Computed values

With r2SCAN+SOC, we obtain for the (001) surface of CsHgBrI2 (space group P21/m) (8.2 Å film) (remark: doubtful: it includes the strain energy of another functional's geometry) a surface formation energy of 0.06 J m-2.
With r2SCAN-L, we obtain for a neutral Pd interstitial in PdTl2F5 (space group P4/mmm) (32-atom cell) an electronic density of states near the Fermi level (within about 0.4 eV) of 0.224 states/eV per atom.
With DFT-r2SCAN, we obtain for I substituting for Se (site 4 of 4) in Pb7Se4Te3 (space group Cm) (1 in 12) a calculated maximum gap around the Fermi energy of 0.675 eV and a calculated highest occupied to lowest unoccupied eigenvalue gap of 0.000 eV.
Calculations on Sc5Te3 (space group #193) with DFT-PBEsol yield a B_0 of 77 GPa.
Calculations on a Ge_Al center in Cr5Al (space group #65) (site fraction 1/4) with LDA (VWN) (remark: doubtful: the moment doesn't fit the electron count, so bands are partly filled on this k-mesh) yield a net spin magnetic moment per cell of 10.76 μB and a largest atomic spin magnetic moment of 1.754 μB.
Calculations on a (0001) slab of Ti3In2 (space group #166) (9.8 Å slab) with DFT-r2SCAN yield an electronic density of states near the Fermi level (within about 0.2 eV) of 0.872 states/eV per atom, a spin polarization near the Fermi level of 9.39 % and a largest atomic spin magnetic moment of 0.948 μB.
With DFT-HSE06, we obtain for a (110) slab of MnFe2Ni (space group #99) (3.4 Å slab) a calculated E_gap of 0.00 eV.
With DFT-PBEsol, we obtain for ordered Zr0.5Hf0.5Pd (space group #65) a B_0 of 149 GPa.